First-principles data

P-type transport in lanthanum scandium oxide LaScO₃ in R-3c was studied in r2SCAN + SOC, where its Seebeck coefficient at 600 K (doping 1e+18 per cm³) equals 681 μV/K, its Seebeck coefficient at 600 K (doping 1e+19 per cm³) equals 484 μV/K, its Seebeck coefficient at 600 K (doping 1e+20 per cm³) equals 303 μV/K and its Seebeck coefficient at 600 K (doping 1e+21 per cm³) equals 190 μV/K.
Within r2SCAN + SOC, holes in Ba6Mg7H26 in Immm is found to have a Seebeck coefficient at 600 K (doping 1e+18 per cm³) of 678 μV/K, a Seebeck coefficient at 600 K (doping 1e+19 per cm³) of 480 μV/K, a Seebeck coefficient at 600 K (doping 1e+20 per cm³) of 280 μV/K and a Seebeck coefficient at 600 K (doping 1e+21 per cm³) of 73 μV/K.
Within r2SCAN + SOC, p-type transport in luzonite-type As₄Ga₃In (remark: The undoped crystal's own electrons and holes change the coefficient by 10 μV/K or more up to 10¹⁸ per cm³ at 600 K and up to 10¹⁹ at 900 K, and the second set's often at heavier doping and lower temperature too. Those values hang on the gap, and on giving electrons and holes the same relaxation time. r2SCAN usually makes a gap too narrow. HSE06 gives these bands a gap of 0.89 eV) is found to have a Seebeck coefficient at 600 K (doping 1e+18 per cm³) of 545 μV/K, a Seebeck coefficient at 600 K (doping 1e+19 per cm³) of 362 μV/K, a Seebeck coefficient at 600 K (doping 1e+20 per cm³) of 186 μV/K and a Seebeck coefficient at 600 K (doping 1e+21 per cm³) of 76 μV/K.
Within r2SCAN + SOC, n-type carriers in AsGa₃SeTe₂ in Cm (remark: The undoped crystal's own electrons and holes change the coefficient by 10 μV/K or more up to 10¹⁸ per cm³ at 900 K, and the second set's often at heavier doping and lower temperature too. Those values hang on the gap, and on giving electrons and holes the same relaxation time. r2SCAN usually makes a gap too narrow. HSE06 gives these bands a gap of 1.31 eV) is found to have a Seebeck coefficient at 600 K (doping 1e+18 per cm³) of -472 μV/K, a Seebeck coefficient at 600 K (doping 1e+19 per cm³) of -290 μV/K, a Seebeck coefficient at 600 K (doping 1e+20 per cm³) of -145 μV/K and a Seebeck coefficient at 600 K (doping 1e+21 per cm³) of -51 μV/K.
P-type transport in BaCINO in Pnma was studied in r2SCAN + SOC, where its Seebeck coefficient at 600 K (doping 1e+18 per cm³) equals 703 μV/K, its Seebeck coefficient at 600 K (doping 1e+19 per cm³) equals 505 μV/K, its Seebeck coefficient at 600 K (doping 1e+20 per cm³) equals 307 μV/K and its Seebeck coefficient at 600 K (doping 1e+21 per cm³) equals 116 μV/K.
Within HSE06 + SOC, p-type transport in Mg₄STe₃ in Pmn2₁ is found to have a Seebeck coefficient at 600 K (doping 1e+18 per cm³) of 685 μV/K, a Seebeck coefficient at 600 K (doping 1e+19 per cm³) of 487 μV/K, a Seebeck coefficient at 600 K (doping 1e+20 per cm³) of 293 μV/K and a Seebeck coefficient at 600 K (doping 1e+21 per cm³) of 119 μV/K.
N-type carriers in magnesium gallium sulfide Mg₃Ga₂S₆ in R3 was studied in r2SCAN + SOC, where its Seebeck coefficient at 600 K (doping 1e+18 per cm³) equals -461 μV/K, its Seebeck coefficient at 600 K (doping 1e+19 per cm³) equals -267 μV/K and its Seebeck coefficient at 600 K (doping 1e+20 per cm³) equals -105 μV/K.
Within HSE06 + SOC, electrons in KAsO2 in Pbcm is found to have a Seebeck coefficient at 600 K (doping 1e+18 per cm³) of -787 μV/K, a Seebeck coefficient at 600 K (doping 1e+19 per cm³) of -589 μV/K, a Seebeck coefficient at 600 K (doping 1e+20 per cm³) of -391 μV/K and a Seebeck coefficient at 600 K (doping 1e+21 per cm³) of -198 μV/K.
Within HSE06 + SOC, electrons in Ag2MgSiTe4 in I-42m is found to have a Seebeck coefficient at 600 K (doping 1e+18 per cm³) of -446 μV/K, a Seebeck coefficient at 600 K (doping 1e+19 per cm³) of -270 μV/K, a Seebeck coefficient at 600 K (doping 1e+20 per cm³) of -150 μV/K and a Seebeck coefficient at 600 K (doping 1e+21 per cm³) of -66 μV/K.
N-type carriers in gold indium selenide AuInSe₂ in I-42m was studied in HSE06 + SOC, where its Seebeck coefficient at 600 K (doping 1e+18 per cm³) equals -482 μV/K, its Seebeck coefficient at 600 K (doping 1e+19 per cm³) equals -290 μV/K, its Seebeck coefficient at 600 K (doping 1e+20 per cm³) equals -146 μV/K and its Seebeck coefficient at 600 K (doping 1e+21 per cm³) equals -62 μV/K.
P-type transport in yttrium indium sulfide YInS₂ in R3m was studied in HSE06 + SOC, where its Seebeck coefficient at 600 K (doping 1e+18 per cm³) equals 457 μV/K, its Seebeck coefficient at 600 K (doping 1e+19 per cm³) equals 263 μV/K and its Seebeck coefficient at 600 K (doping 1e+20 per cm³) equals 101 μV/K.
P-type transport in BF₄Tl in Pnma was studied in HSE06 + SOC (remark: The holes are so heavy that they may hop rather than move in bands, which the calculation assumes), where its Seebeck coefficient at 600 K (doping 1e+18 per cm³) equals 841 μV/K, its Seebeck coefficient at 600 K (doping 1e+19 per cm³) equals 643 μV/K, its Seebeck coefficient at 600 K (doping 1e+20 per cm³) equals 445 μV/K and its Seebeck coefficient at 600 K (doping 1e+21 per cm³) equals 252 μV/K.